Simulation summary

* monoclinic YGe2 (space group C2/m): r2SCAN mean distance from Ge to its 3 nearest neighbours 2.537 Å
* orthorhombic SnGeS2 (space group Pmc21), (3,3) superlattice: r2SCAN+rVV10 mean distance from Ge to its 3 nearest neighbours 2.432 Å
* Ge4N4SO (space group Cm): HSE06 mean distance from Ge to its 3 nearest neighbours 1.820 Å
* Sn2CdGeSeSTe2 (space group Pm), 1 + 1 superlattice: r2SCAN+rVV10 mean distance from Ge to its 3 nearest neighbours 2.674 Å, mean distance from Cd to its 3 nearest neighbours 2.939 Å